Task: estimate the transition-state theory on HSE06-D3(BJ)//r2SCAN+rVV10 result for the reaction O-Co(C5H5)* + N2H4 → O-Co(NHNH2)* + CpH (co-reactant's ligand exchange; following O-H* + CoCp2 → O-Co(C5H5)* + CpH; the grafted Co is bonded to one O and one OH of the surface) on α-cristobalite SiO2(101) surface with a single-silanol density of 4.9 nm⁻² (1.63 nm² supercell) (remark: r2SCAN+rVV10 missed its lab check on barriers; a lower path may exist; a spin crossing wasn't calculated; its electronic state is in doubt; the reference surface isn't in its lowest form; this method's largest rise lies between other states).
Answer: log10(rate/s⁻¹) per free site from the gas at 1 Torr, 300 °C -4.3 and log10(rate/s⁻¹) per free site from the gas at 1 Torr, 400 °C -3.6